compound, space group, system, functional, result
Ca2SnPBr3, "P4/mmm, tetragonal", "uniaxially strained by +1.5% along [100], zero transverse strain", r2SCAN, avg. NN distance r_NN 2.939 Å; d_min(Br–first shell) 2.934 Å; longest Br bond length in the first coordination shell 3.015 Å
tungsten molybdenum telluride WMoTe4, "P-6m2, hexagonal", -, LDA, C33 53.53 GPa; C44 27.47 GPa; Poisson's ratio ν_H in the Hill approximation 0.172